Within PBEsol, Si: the Si(001) surface with 1 B and 3 Ge added, and 1 Si removed, structure e29851 is found to have an energy relative to the starting structure of -0.83 eV.